Relaxed structures from a DFT study of these cases:
- an O vacancy with added S near the interface of amorphous SiO2 on amorphous InGaZnO4
- an O vacancy near the interface of amorphous SiO2 on amorphous InGaZnO4

They can include metastable forms and reference structures, such as a clean host or a free molecule. Learned potentials proposed many of the starting structures, and made any amorphous part.

A periodic cell (Ga20In20O149SSi35Zn20), relaxed in r2SCAN:
245
Lattice="11 0 0 0 11 0 0 0 26.3236" pbc="T T T"
O 4.749 2.372 0.123
O 7.146 1.644 0.184
Zn 9.22 2.064 0.17
O 4.488 7.107 0.157
Si 9.43 9.947 0.178
O 6.504 4.356 0.269
O 7.772 9.836 0.295
O 4.831 10.051 0.296
S 1.849 2.789 0.574
Zn 0.42 5.602 0.551
O 1.669 7.222 0.637
O 2.065 10.24 0.741
Ga 6.412 0.061 0.761
O 9.92 0.337 0.833
O 7.049 7.277 1.027
O 10.22 8.798 1.028
O 9.551 5.811 1.238
In 5.695 5.848 1.524
In 0.878 0.758 1.606
O 9.097 3.063 1.894
Ga 0.998 8.554 1.945
In 8.895 7.527 2.043
Zn 2.619 3.927 2.381
O 0.863 4.81 2.402
O 6.112 10.836 2.527
Zn 4.543 9.502 2.65
O 4.066 5.321 2.668
Ga 10.521 3.6 2.877
O 2.673 8.513 2.866
Zn 7.803 2.356 3.055
O 5.967 2.746 3.131
O 0.628 10.225 3.095
O 10.879 7.5 3.21
O 0.424 2.027 3.291
O 3.528 0.011 3.385
O 6.641 5.488 3.602
O 8.152 8.63 3.613
O 3.401 2.99 3.844
Zn 3.534 7.011 3.77
Ga 5.138 4.237 3.869
Zn 7.437 10.349 3.888
In 5.045 1.17 4.106
Zn 0.593 5.89 4.092
Ga 2.191 10.021 4.123
O 8.521 0.941 4.21
O 5.061 8.229 4.179
O 10.128 4.438 4.527
Zn 6.71 7.337 4.564
In 10.599 0.675 4.689
In 9.807 8.197 4.915
O 2.315 6.139 4.974
Ga 2.559 2.232 5.283
In 8.165 4.864 5.339
O 6.2 10.86 5.345
O 1.695 0.611 5.417
O 4.752 4.718 5.601
O 8.31 6.866 5.555
O 7.087 3.153 5.676
O 2.501 9.048 5.661
O 10.48 9.887 5.769
O 4.246 1.859 6.033
Zn 5.047 9.283 5.985
O 0.069 6.949 6.125
Ga 3.08 4.996 6.348
In 7.855 1.263 6.372
O 10.034 1.862 6.356
O 1.779 3.57 6.366
Zn 10.759 3.662 6.366
Ga 1.802 7.548 6.493
Ga 5.55 3.517 6.849
O 6.148 7.968 7.019
O 9.339 4.799 7.272
In 1.976 10.474 7.269
O 2.921 6.429 7.458
O 8.144 10.538 7.538
Ga 10.028 6.532 7.633
O 4.196 10.115 7.584
Ga 4.483 0.928 7.749
O 6.101 1.81 7.706
Zn 10.005 9.836 7.665
O 6.527 4.915 7.764
Ga 7.46 8.863 7.905
O 3.928 3.915 7.966
O 9.161 8.076 8.122
O 1.476 8.598 8.172
O 2.712 1.241 8.27
Zn 10.307 1.636 8.384
Zn 5.662 6.619 8.403
O 8.463 2.244 8.501
Ga 2.341 3.014 8.507
O 0.294 10.989 8.475
Ga 7.924 4.042 8.649
O 0.506 3.203 8.821
O 0.348 6.081 8.86
In 2.266 6.964 9.417
Ga 6.814 1.468 9.459
O 4.327 7.617 9.519
O 6.853 9.082 9.649
O 5.016 0.675 9.75
Ga 10.752 4.599 9.769
In 4.756 9.583 9.79
Zn 4.817 4.106 9.882
O 6.601 3.299 9.986
O 8.927 4.919 9.959
Zn 0.908 9.653 10.001
O 3.111 3.026 10.292
O 6.277 6.122 10.466
O 3.466 5.556 10.608
O 2.817 10.101 10.759
O 7.668 0.711 10.902
O 10.3 10.349 10.866
In 3.128 1.108 10.991
In 8.349 9.656 10.954
O 1.367 8 11.093
Ga 7.913 5.86 11.261
Ga 4.766 6.727 11.345
O 9.768 2.546 11.441
O 0.545 4.958 11.389
Zn 2.376 4.263 11.579
O 8.967 7.314 11.673
Ga 10.568 0.914 11.842
In 7.735 2.675 11.851
O 1.267 1.604 11.987
O 4.768 8.514 12.046
O 5.71 2.512 12.387
In 0.14 6.909 12.364
O 7.606 4.654 12.625
Zn 10.569 3.837 12.672
In 2.7 8.939 12.739
O 7.592 9.49 12.882
O 3.605 1.095 13.069
O 4.581 5.724 13.084
O 9.926 0.068 13.421
O 2.199 6.877 13.397
O 2.468 4.18 13.508
Ga 5.771 9.19 13.542
Si 5.105 1.528 13.559
O 10.211 5.513 13.649
Zn 8.529 7.896 13.569
O 5.933 0.132 13.687
O 10.421 8.403 13.7
Zn 7.91 0.224 13.785
O 1.379 10.179 13.759
In 5.951 4.217 13.932
Si 3.134 5.642 13.911
In 1.909 2.024 14.006
O 8.225 2.121 14.055
Si 10.845 9.901 14.146
O 10.867 2.683 14.181
O 6.653 7.713 14.376
O 4.103 9.192 14.523
O 5.085 2.522 14.807
Si 9.477 2.559 15.021
Si 9.783 5.472 15.207
O 8.681 6.665 15.439
O 3.486 5.699 15.488
O 9.127 4.045 15.581
O 6.396 5.287 15.569
Si 7.025 6.728 15.627
O 10.394 10.036 15.711
O 2.12 2.027 15.981
O 0.104 5.724 16.086
Si 4.083 9.67 16.09
O 9.73 1.549 16.252
O 5.422 10.547 16.306
O 2.782 10.523 16.48
O 7.926 10.745 16.487
Si 9.529 0 16.672
O 4.423 3.743 17.02
Si 3.662 5.143 17.004
O 6.679 7.449 17.027
Si 2.512 1.001 17.128
O 4.218 8.437 17.114
Si 6.543 0.172 17.265
O 6.35 1.775 17.368
O 2.167 5.016 17.616
Si 0.639 5.523 17.587
Si 5.003 2.537 17.895
Si 5.3 7.51 17.878
O 3.833 1.423 17.987
O 4.546 6.095 17.978
O 1.323 0.89 18.211
O 9.966 10.733 18.193
O 0.53 6.979 18.292
O 10.711 4.466 18.373
O 6.501 10.557 18.767
Si 10.975 0.685 19.039
O 10.154 2.051 19.265
O 5.775 8.086 19.322
O 5.401 3.139 19.351
O 2.565 8.109 19.562
Si 10.469 3.564 19.686
Si 1.122 7.381 19.725
Si 5.877 9.607 19.914
O 4.332 9.958 20.282
O 3.218 4.187 20.402
O 0.335 0.041 20.461
O 9.235 4.171 20.533
O 0.141 8.415 20.488
O 0.774 3.514 20.639
Si 4.792 3.928 20.602
O 1.307 6.058 20.624
O 5.447 5.401 20.824
Si 3.324 8.815 20.813
Si 1.838 4.616 21.103
Si 0.626 9.725 21.324
O 6.688 9.723 21.299
O 4.043 7.631 21.663
O 2.194 9.551 21.704
O 5.012 3.042 21.938
Si 5.096 6.456 22.001
Si 8.84 4.018 22.089
O 7.622 2.963 22.192
O 6.473 7.167 22.409
O 2.031 4.716 22.705
O 8.427 5.47 22.669
O 10.846 9.844 22.705
O 6.072 0.831 22.764
Si 6.23 2.428 22.799
Si 6.749 10.362 22.806
O 10.119 3.544 22.95
O 8.933 8.065 22.96
O 8.335 10.627 23.076
Si 7.862 6.88 23.15
O 4.497 5.584 23.254
Si 9.461 9.534 23.417
Si 3.138 4.918 23.848
O 6.12 9.48 23.998
O 6.077 2.927 24.33
O 3.353 3.424 24.483
Si 10.171 3.509 24.58
O 7.517 6.798 24.752
O 2.627 5.994 24.963
O 9.798 9.61 24.986
O 3.256 0.648 25.148
O 8.565 3.506 25.094
O 10.711 2.153 25.2
O 10.664 4.943 25.217
O 3.038 8.779 25.198
Si 3.385 2.23 25.575
In 6.229 8.305 25.668
Si 6.223 2.889 25.925
Si 2.945 7.284 25.91
In 8.409 5.342 25.962
Si 3.268 10.214 25.973

A periodic cell (Ga20In20O149SSi35Zn20, charge +3, net moment 1 μB), relaxed in r2SCAN:
245
Lattice="11 0 0 0 11 0 0 0 26.3236" pbc="T T T"
O 6.521 4.427 0.136
Si 9.451 10.044 0.097
O 4.522 2.676 0.184
S 1.511 2.826 0.189
O 7.77 9.918 0.203
O 6.952 1.758 0.419
O 9.945 0.502 0.466
Zn 8.982 2.068 0.605
Zn 0.356 5.815 0.633
O 1.544 7.463 0.567
Ga 6.41 0.05 0.78
O 2.441 10.642 0.811
In 5.431 5.961 1.074
O 9.438 5.967 1.123
O 6.779 7.479 1.078
O 10.085 8.979 1.179
In 8.677 7.614 1.996
Ga 0.852 8.623 2.017
In 1.792 1.019 2.2
O 8.954 3.197 2.17
O 0.827 4.819 2.337
O 5.982 10.734 2.512
O 4.325 5.365 2.673
Zn 4.484 9.417 2.742
O 2.617 8.461 2.907
Ga 10.526 3.619 2.957
Zn 2.6 4.391 2.999
O 5.916 2.812 3.119
O 0.696 10.273 3.107
O 10.803 7.498 3.193
O 0.347 2.024 3.362
Zn 7.775 2.424 3.443
O 3.43 10.97 3.427
O 2.985 2.571 3.473
Ga 5.559 4.468 3.824
O 8.064 8.544 3.753
Zn 3.563 7.044 3.9
Zn 7.303 10.274 3.926
In 4.989 1.202 4.048
O 6.97 5.633 3.954
Zn 0.496 5.947 4.17
Ga 2.145 9.894 4.226
O 8.479 0.8 4.254
O 5.053 8.214 4.286
O 10.199 4.455 4.619
O 2.394 5.694 4.608
In 10.553 0.616 4.701
Zn 6.749 7.384 4.937
In 9.82 8.241 4.903
Ga 2.485 2.168 5.231
O 6.081 10.886 5.332
O 1.664 0.538 5.444
O 4.72 4.572 5.459
In 8.267 4.896 5.487
O 7.161 3.108 5.561
O 2.573 8.966 5.725
O 10.606 9.837 5.831
O 4.193 1.885 5.943
O 8.553 6.918 5.926
O 0.169 6.937 6.05
Zn 4.963 9.301 6.019
O 1.791 3.516 6.332
Ga 3.077 4.956 6.265
In 7.839 1.233 6.397
O 10.008 1.814 6.376
Zn 10.784 3.596 6.44
Ga 1.72 7.654 6.679
Ga 5.549 3.491 6.764
O 6.184 7.937 6.958
O 9.374 4.739 7.349
O 2.893 6.42 7.321
In 1.937 10.519 7.319
O 8.134 10.474 7.444
Ga 9.921 6.587 7.503
O 4.159 10.133 7.601
Ga 4.461 0.944 7.706
O 6.065 1.836 7.661
O 6.558 4.88 7.668
Zn 9.993 9.856 7.714
O 3.927 3.948 7.897
Ga 7.484 8.823 7.928
O 2.704 1.277 8.245
O 9.193 8.114 8.279
O 1.484 8.649 8.252
Zn 10.267 1.647 8.439
Ga 2.32 3.054 8.437
Zn 5.671 6.595 8.386
O 0.275 0.015 8.533
O 8.403 2.206 8.522
O 0.48 3.248 8.741
Ga 7.893 4.014 8.674
O 0.334 6.147 8.73
In 2.248 6.929 9.415
O 4.301 7.61 9.444
Ga 6.746 1.47 9.474
O 6.809 9.114 9.631
O 4.974 0.695 9.72
Ga 10.729 4.688 9.655
Zn 4.763 4.106 9.829
In 4.718 9.586 9.791
O 8.902 4.922 9.946
O 6.535 3.295 10.009
Zn 0.846 9.638 10.06
O 3.066 3.041 10.233
O 6.267 6.137 10.402
O 3.45 5.55 10.566
O 2.787 10.094 10.739
O 7.569 0.717 10.941
In 3.022 1.109 10.897
O 10.223 10.341 10.869
In 8.284 9.637 11.002
O 1.36 7.986 11.086
Ga 7.909 5.902 11.211
O 0.512 4.995 11.298
Ga 4.748 6.737 11.286
O 9.749 2.529 11.396
Zn 2.325 4.262 11.533
O 8.924 7.36 11.671
Ga 10.509 0.895 11.845
O 1.213 1.593 11.939
In 7.751 2.653 11.876
O 4.758 8.511 11.999
In 0.125 6.916 12.363
O 5.682 2.612 12.509
Zn 10.566 3.851 12.592
O 7.614 4.669 12.556
In 2.679 8.931 12.732
O 3.561 1.106 12.987
O 4.542 5.736 13.025
O 7.562 9.491 12.952
O 9.895 0.069 13.441
O 2.434 4.158 13.448
O 2.173 6.866 13.388
Si 5.035 1.465 13.51
Ga 5.749 9.137 13.534
O 10.211 5.509 13.618
Zn 8.528 7.892 13.598
O 5.893 0.134 13.682
O 10.424 8.414 13.698
O 1.368 10.219 13.722
In 5.989 4.394 13.851
Si 3.094 5.613 13.876
Zn 7.888 0.182 13.959
In 1.823 1.972 13.96
O 8.186 2.118 14.029
O 10.829 2.701 14.12
Si 10.845 9.912 14.146
O 6.603 7.637 14.354
O 4.069 9.184 14.472
O 5.06 2.618 14.679
Si 9.448 2.579 14.979
Si 9.787 5.47 15.183
O 3.498 5.614 15.438
O 8.682 6.673 15.4
O 9.091 4.058 15.533
O 6.423 5.242 15.586
Si 7.029 6.704 15.629
O 10.439 10.056 15.721
O 2.24 1.957 15.902
O 0.095 5.682 16.08
Si 4.056 9.616 16.061
O 9.734 1.578 16.206
O 5.406 10.493 16.241
O 7.926 10.779 16.296
O 2.766 10.457 16.501
Si 9.531 0.032 16.628
O 4.445 3.663 16.96
Si 3.649 5.058 16.962
O 6.68 7.404 17.027
O 4.216 8.348 17.023
Si 2.497 0.95 17.116
Si 6.551 0.129 17.162
O 6.306 1.723 17.286
O 2.149 4.882 17.556
Si 0.662 5.521 17.579
Si 5.275 7.447 17.846
Si 4.99 2.478 17.901
O 4.518 6.028 17.933
O 3.802 1.383 18
O 1.248 0.891 18.133
O 0.713 7.03 18.17
O 9.859 10.807 18.177
O 10.666 4.593 18.462
O 6.619 10.476 18.633
Si 10.924 0.711 19.023
O 10.163 2.113 19.274
O 5.43 3.087 19.336
O 5.746 8.063 19.272
O 2.717 8.229 19.48
Si 1.317 7.42 19.605
Si 10.451 3.621 19.733
Si 5.977 9.588 19.819
O 4.479 10.061 20.241
O 0.276 0.009 20.422
O 1.618 6.041 20.379
O 0.3 8.361 20.44
O 3.236 3.892 20.507
Si 4.835 3.856 20.616
O 0.753 3.581 20.677
O 9.254 4.161 20.701
O 5.304 5.405 20.737
Si 3.438 8.937 20.755
Si 1.91 4.614 21.04
O 6.868 9.686 21.154
Si 0.689 9.706 21.271
O 4.179 7.769 21.621
O 2.277 9.664 21.613
Si 5.137 6.506 21.909
O 5.242 3.067 21.968
O 6.638 6.979 22.239
Si 8.961 3.907 22.26
O 7.817 2.796 22.426
O 1.995 4.913 22.63
O 6.171 0.733 22.72
O 10.929 9.723 22.68
Si 6.861 10.265 22.68
Si 6.345 2.317 22.856
O 8.508 5.281 23.026
O 9.035 7.904 22.953
O 10.281 3.425 23.096
O 8.426 10.484 23.073
O 4.503 5.747 23.224
Si 7.907 6.786 23.177
Si 9.553 9.383 23.404
O 6.154 9.286 23.737
Si 3.087 5.182 23.762
O 6.096 2.748 24.418
O 3.338 3.693 24.417
Si 10.456 3.6 24.683
O 2.499 6.279 24.816
O 7.464 6.797 24.771
O 3.322 0.887 24.948
O 9.839 9.405 24.994
O 2.879 9.072 25.132
O 0.564 2.459 25.207
O 10.766 5.082 25.231
Si 3.336 2.443 25.413
O 9.003 3.277 25.396
In 6.257 8.455 25.562
In 8.467 5.279 25.813
Si 2.774 7.564 25.78
Si 3.367 10.475 25.839
Si 6.071 2.918 26.007
O 4.322 7.335 26.318
O 4.969 10.226 26.253

A periodic cell (Ga20In20O149SSi35Zn20, charge +1, net moment 1 μB), relaxed in r2SCAN:
245
Lattice="11 0 0 0 11 0 0 0 26.3236" pbc="T T T"
O 6.499 4.436 0.114
Si 9.422 10.039 0.093
O 4.508 2.675 0.175
S 1.486 2.849 0.177
O 7.744 9.93 0.181
O 9.921 0.508 0.395
O 6.944 1.768 0.404
O 1.527 7.491 0.55
Zn 8.973 2.077 0.608
Zn 0.361 5.819 0.627
Ga 6.393 0.064 0.773
O 2.451 10.693 0.799
O 6.803 7.459 1.044
In 5.398 5.98 1.089
O 9.453 5.97 1.133
O 10.054 8.997 1.196
In 8.671 7.598 2.032
Ga 0.83 8.627 2.032
In 1.817 1.038 2.224
O 8.932 3.209 2.162
O 0.815 4.828 2.334
O 5.983 10.728 2.501
O 4.293 5.376 2.697
Zn 4.496 9.4 2.76
O 2.592 8.456 2.907
Ga 10.505 3.635 2.953
Zn 2.582 4.39 3.013
O 5.906 2.821 3.108
O 0.699 10.286 3.101
O 10.783 7.504 3.205
O 0.32 2.028 3.328
O 3.442 10.958 3.424
Zn 7.768 2.445 3.469
O 2.972 2.566 3.485
Ga 5.553 4.479 3.821
O 8.051 8.537 3.78
Zn 3.549 7.031 3.885
Zn 7.305 10.278 3.926
O 6.972 5.638 3.972
In 4.998 1.203 4.05
O 8.486 0.8 4.246
Zn 0.484 5.952 4.188
Ga 2.147 9.891 4.226
O 5.038 8.205 4.29
O 10.18 4.464 4.618
O 2.376 5.692 4.628
In 10.561 0.616 4.688
In 9.812 8.249 4.931
Zn 6.736 7.38 4.955
Ga 2.5 2.17 5.257
O 6.077 10.874 5.327
O 1.673 0.539 5.431
O 7.171 3.091 5.544
O 4.719 4.563 5.465
In 8.246 4.905 5.53
O 2.576 8.967 5.727
O 10.638 9.84 5.836
O 4.21 1.885 5.946
O 8.561 6.927 5.968
Zn 4.96 9.295 6.019
O 0.176 6.942 6.067
O 1.796 3.517 6.346
Ga 3.082 4.953 6.277
In 7.861 1.228 6.397
O 10.036 1.812 6.364
Zn 10.793 3.599 6.42
Ga 1.735 7.653 6.689
Ga 5.552 3.478 6.768
O 6.178 7.917 6.954
O 2.902 6.415 7.334
In 1.935 10.518 7.313
O 9.407 4.734 7.362
O 8.145 10.442 7.405
Ga 9.938 6.588 7.526
O 6.078 1.814 7.649
O 6.601 4.881 7.618
O 4.161 10.117 7.606
Ga 4.469 0.927 7.718
Zn 10.001 9.854 7.716
O 3.947 3.945 7.915
Ga 7.493 8.796 7.909
O 2.709 1.277 8.21
O 9.209 8.116 8.31
O 1.504 8.645 8.264
Zn 10.293 1.652 8.435
Zn 5.683 6.569 8.396
O 0.28 0.01 8.539
O 8.427 2.194 8.482
Ga 2.343 3.043 8.465
Ga 7.913 4.003 8.663
O 0.503 3.238 8.771
O 0.348 6.144 8.753
In 2.269 6.915 9.43
Ga 6.759 1.458 9.454
O 4.316 7.584 9.454
O 6.817 9.083 9.611
O 4.984 0.68 9.709
Ga 10.739 4.679 9.666
In 4.729 9.565 9.788
O 6.572 3.296 9.944
Zn 4.788 4.073 9.881
O 8.912 4.897 9.958
Zn 0.884 9.641 10.065
O 3.089 3.017 10.252
O 6.275 6.103 10.416
O 3.46 5.529 10.594
O 2.81 10.097 10.755
O 7.628 0.679 10.866
In 8.323 9.623 10.946
O 10.274 10.32 10.905
In 3.098 1.107 10.992
O 1.373 7.973 11.092
O 0.519 4.974 11.316
Ga 7.905 5.839 11.251
Ga 4.768 6.7 11.324
O 9.736 2.496 11.416
Zn 2.327 4.238 11.548
O 8.941 7.301 11.672
Ga 10.549 0.889 11.872
In 7.715 2.617 11.861
O 1.244 1.608 11.979
O 4.768 8.492 11.994
O 5.673 2.498 12.345
In 0.126 6.902 12.362
Zn 10.544 3.827 12.591
O 7.582 4.619 12.593
In 2.694 8.916 12.729
O 7.59 9.48 12.886
O 3.574 1.088 13.062
O 4.567 5.708 13.057
O 2.187 6.858 13.386
O 9.912 0.055 13.459
Si 5.081 1.514 13.528
O 2.451 4.16 13.471
Ga 5.766 9.176 13.499
O 5.918 0.123 13.636
O 10.211 5.487 13.622
Zn 8.517 7.882 13.568
O 10.412 8.387 13.711
O 1.37 10.166 13.728
Zn 7.894 0.181 13.882
In 5.933 4.197 13.906
Si 3.118 5.618 13.886
In 1.888 2.028 14.011
O 8.205 2.102 14.04
O 10.847 2.696 14.128
Si 10.848 9.883 14.153
O 6.612 7.685 14.343
O 4.087 9.191 14.462
O 5.067 2.506 14.779
Si 9.469 2.562 14.982
Si 9.764 5.458 15.177
O 8.655 6.651 15.387
O 6.377 5.256 15.544
O 3.462 5.648 15.464
O 9.101 4.038 15.553
Si 6.997 6.701 15.589
O 10.444 10.031 15.732
O 2.059 2.007 15.996
Si 4.073 9.666 16.03
O 0.065 5.709 16.084
O 9.76 1.566 16.218
O 5.422 10.534 16.23
O 7.94 10.781 16.326
O 2.778 10.517 16.439
Si 9.544 0.021 16.629
O 4.42 3.725 17.03
Si 3.625 5.104 16.985
O 6.658 7.407 16.996
O 4.213 8.42 17.03
Si 2.487 0.972 17.126
Si 6.561 0.168 17.155
O 6.34 1.761 17.312
O 2.123 4.93 17.583
Si 0.631 5.548 17.577
Si 5.267 7.491 17.824
Si 4.999 2.504 17.882
O 4.476 6.097 17.949
O 3.821 1.397 17.969
O 1.319 0.805 18.235
O 0.664 7.054 18.186
O 9.887 10.793 18.18
O 10.643 4.61 18.46
O 6.607 10.512 18.632
Si 10.942 0.687 19.041
O 10.203 2.109 19.248
O 5.431 3.072 19.349
O 5.752 8.091 19.256
O 2.687 8.265 19.467
Si 1.299 7.438 19.607
Si 10.45 3.619 19.716
Si 5.973 9.613 19.807
O 4.472 10.076 20.242
O 1.627 6.064 20.376
O 0.216 0.009 20.475
O 3.229 3.902 20.504
O 0.288 8.364 20.467
Si 4.83 3.852 20.61
O 0.743 3.609 20.674
O 9.233 4.124 20.673
O 5.302 5.402 20.73
Si 3.426 8.954 20.741
Si 1.908 4.633 21.035
O 6.868 9.703 21.14
Si 0.677 9.708 21.3
O 4.161 7.77 21.59
O 2.272 9.681 21.611
Si 5.128 6.515 21.89
O 5.223 3.067 21.971
Si 8.943 3.903 22.238
O 6.624 6.998 22.215
O 7.8 2.792 22.415
O 1.99 4.931 22.625
O 6.168 0.732 22.714
O 10.942 9.703 22.722
Si 6.865 10.267 22.672
Si 6.329 2.317 22.855
O 9.025 7.904 22.916
O 8.487 5.29 22.957
O 10.26 3.441 23.084
O 8.435 10.484 23.058
O 4.495 5.765 23.208
Si 7.895 6.787 23.153
Si 9.544 9.367 23.41
O 6.166 9.279 23.719
Si 3.079 5.212 23.76
O 6.08 2.745 24.41
O 3.334 3.73 24.422
Si 10.438 3.633 24.673
O 7.463 6.793 24.742
O 2.493 6.327 24.791
O 3.295 0.923 24.918
O 9.8 9.357 25.001
O 2.856 9.113 25.118
O 0.558 2.494 25.169
O 10.757 5.116 25.207
Si 3.313 2.471 25.412
O 8.995 3.304 25.395
In 6.251 8.459 25.559
Si 2.762 7.605 25.773
Si 3.36 10.515 25.821
In 8.432 5.297 25.856
Si 6.058 2.926 26.001
O 4.966 10.269 26.2
O 4.312 7.38 26.305

A periodic cell (Ga20In20O149SSi35Zn20, charge +2), relaxed in HSE06:
245
Lattice="11 0 0 0 11 0 0 0 26.3236" pbc="T T T"
O 6.486 4.435 0.125
Si 9.419 10.036 0.085
O 4.491 2.693 0.156
S 1.499 2.824 0.161
O 7.743 9.904 0.204
O 9.891 0.503 0.403
O 6.914 1.763 0.408
Zn 8.948 2.078 0.596
Zn 0.339 5.818 0.633
O 1.53 7.484 0.567
Ga 6.388 0.051 0.765
O 2.503 10.722 0.807
O 6.78 7.44 1.029
In 5.397 5.964 1.062
O 9.416 5.991 1.108
O 10.061 8.995 1.183
In 8.657 7.628 1.976
Ga 0.839 8.619 2.035
In 1.818 1.03 2.222
O 8.937 3.189 2.17
O 0.811 4.803 2.326
O 5.976 10.718 2.492
O 4.327 5.348 2.662
Zn 4.485 9.414 2.785
O 2.609 8.462 2.91
Ga 10.511 3.609 2.95
Zn 2.588 4.385 3.012
O 5.894 2.792 3.14
O 0.714 10.275 3.077
O 10.795 7.492 3.188
O 0.306 1.993 3.307
O 3.433 10.966 3.448
Zn 7.766 2.44 3.472
O 2.939 2.557 3.477
O 8.06 8.537 3.729
Ga 5.545 4.453 3.831
Zn 3.539 7.046 3.912
Zn 7.31 10.279 3.917
O 6.956 5.606 3.972
In 4.995 1.181 4.066
Zn 0.485 5.936 4.176
Ga 2.131 9.896 4.233
O 8.476 0.802 4.263
O 5.046 8.189 4.293
O 10.181 4.449 4.604
O 2.387 5.684 4.607
In 10.549 0.621 4.688
Zn 6.747 7.367 4.936
In 9.805 8.222 4.889
Ga 2.494 2.148 5.254
O 6.068 10.853 5.308
O 1.653 0.523 5.432
O 7.179 3.102 5.548
O 4.702 4.544 5.461
In 8.26 4.897 5.505
O 2.548 8.954 5.72
O 10.593 9.829 5.766
O 4.202 1.868 5.926
O 8.551 6.914 5.898
O 0.167 6.944 6.049
Zn 4.979 9.29 6.034
O 1.788 3.514 6.302
Ga 3.068 4.936 6.277
In 7.874 1.257 6.412
O 10.032 1.812 6.356
Zn 10.793 3.597 6.434
Ga 1.718 7.647 6.695
Ga 5.549 3.494 6.777
O 6.201 7.933 6.967
O 9.396 4.755 7.333
O 2.878 6.402 7.323
In 1.944 10.51 7.32
O 8.148 10.461 7.38
Ga 9.942 6.585 7.508
O 6.064 1.826 7.633
O 6.585 4.886 7.621
O 4.15 10.124 7.596
Ga 4.46 0.931 7.71
Zn 10.004 9.853 7.659
O 3.92 3.931 7.901
Ga 7.497 8.835 7.92
O 2.697 1.284 8.16
O 9.205 8.117 8.241
O 1.501 8.646 8.257
Zn 10.285 1.649 8.445
Zn 5.703 6.6 8.42
O 8.414 2.212 8.464
Ga 2.334 3.028 8.479
O 0.271 10.997 8.508
O 0.496 3.256 8.744
Ga 7.896 4.012 8.662
O 0.35 6.15 8.737
In 2.268 6.934 9.431
Ga 6.725 1.491 9.453
O 4.306 7.609 9.454
O 6.826 9.132 9.615
O 4.966 0.685 9.688
Ga 10.739 4.695 9.661
In 4.721 9.578 9.801
O 6.554 3.316 9.931
Zn 4.764 4.063 9.88
O 8.912 4.907 9.932
Zn 0.869 9.65 10.088
O 3.068 2.999 10.254
O 6.285 6.146 10.414
O 3.468 5.537 10.571
O 7.611 0.719 10.842
O 2.813 10.114 10.764
O 10.256 10.366 10.896
In 3.097 1.111 11.047
In 8.302 9.703 10.97
O 1.369 7.971 11.091
Ga 7.913 5.841 11.243
O 0.513 4.98 11.306
Ga 4.77 6.706 11.327
O 9.738 2.492 11.435
Zn 2.326 4.261 11.541
O 8.956 7.281 11.682
Ga 10.559 0.899 11.92
In 7.724 2.605 11.884
O 1.254 1.606 12.015
O 4.758 8.494 12.002
O 5.686 2.49 12.332
In 0.119 6.907 12.369
Zn 10.542 3.835 12.602
O 7.575 4.61 12.566
In 2.697 8.902 12.752
O 7.585 9.494 12.886
O 4.571 5.705 13.044
O 3.585 1.128 13.088
O 2.2 6.856 13.373
O 9.914 0.038 13.475
Si 5.104 1.531 13.533
O 2.461 4.171 13.46
Ga 5.765 9.184 13.51
O 5.921 0.132 13.646
O 10.23 5.489 13.636
Zn 8.516 7.887 13.559
O 10.411 8.382 13.716
O 1.368 10.134 13.725
In 5.953 4.219 13.903
Si 3.129 5.621 13.884
Zn 7.891 0.17 13.969
In 1.904 2.074 14.036
O 8.228 2.097 14.04
O 10.856 2.694 14.13
Si 10.851 9.869 14.168
O 6.629 7.708 14.357
O 4.096 9.202 14.47
O 5.116 2.535 14.767
Si 9.483 2.561 14.988
Si 9.773 5.46 15.187
O 8.664 6.649 15.384
O 9.113 4.036 15.55
O 6.385 5.279 15.528
O 3.472 5.642 15.456
Si 7.014 6.714 15.595
O 10.441 10.023 15.742
O 2.072 1.995 16.006
Si 4.086 9.67 16.041
O 0.062 5.712 16.103
O 9.774 1.563 16.216
O 5.434 10.538 16.24
O 7.945 10.802 16.329
O 2.793 10.514 16.455
Si 9.553 0.024 16.64
O 4.417 3.725 17.034
Si 3.633 5.109 16.983
O 6.678 7.408 17.005
O 4.234 8.42 17.029
Si 2.493 0.967 17.141
Si 6.564 0.175 17.171
O 6.334 1.763 17.332
O 2.131 4.951 17.577
Si 0.635 5.554 17.591
Si 5.284 7.491 17.824
Si 4.993 2.509 17.893
O 4.492 6.099 17.937
O 3.819 1.402 17.981
O 1.321 0.799 18.241
O 0.658 7.056 18.203
O 9.891 10.799 18.188
O 10.659 4.605 18.473
O 6.618 10.511 18.639
Si 10.949 0.685 19.052
O 10.216 2.107 19.263
O 5.761 8.093 19.255
O 5.416 3.08 19.356
O 2.686 8.262 19.479
Si 1.3 7.436 19.618
Si 10.456 3.617 19.726
Si 5.977 9.611 19.807
O 4.478 10.07 20.241
O 1.633 6.059 20.375
O 0.225 0.001 20.48
O 3.222 3.893 20.546
O 0.296 8.357 20.486
Si 4.821 3.847 20.623
O 0.737 3.613 20.695
O 9.236 4.121 20.681
O 5.289 5.396 20.745
Si 3.431 8.953 20.743
Si 1.901 4.637 21.047
O 6.866 9.704 21.143
Si 0.689 9.705 21.306
O 4.17 7.775 21.595
O 2.282 9.68 21.618
Si 5.121 6.513 21.895
O 5.231 3.057 21.973
Si 8.95 3.901 22.242
O 6.621 6.979 22.227
O 7.804 2.799 22.428
O 1.968 4.956 22.634
O 6.184 0.73 22.735
O 10.955 9.697 22.73
Si 6.879 10.268 22.668
Si 6.337 2.314 22.855
O 9.024 7.901 22.923
O 8.505 5.29 22.972
O 8.449 10.482 23.043
O 10.258 3.428 23.097
Si 7.9 6.782 23.147
O 4.478 5.776 23.216
Si 9.551 9.367 23.4
O 6.195 9.28 23.726
Si 3.067 5.214 23.758
O 6.081 2.752 24.411
O 3.317 3.721 24.4
Si 10.427 3.617 24.681
O 7.465 6.784 24.74
O 2.49 6.311 24.816
O 3.318 0.908 24.904
O 9.789 9.363 24.994
O 2.857 9.1 25.144
O 0.522 2.476 25.217
O 10.744 5.093 25.226
Si 3.314 2.459 25.38
O 8.975 3.308 25.395
In 6.264 8.452 25.543
In 8.438 5.294 25.821
Si 2.76 7.591 25.785
Si 3.377 10.509 25.816
Si 6.043 2.926 25.995
O 4.979 10.242 26.189
O 4.305 7.352 26.319
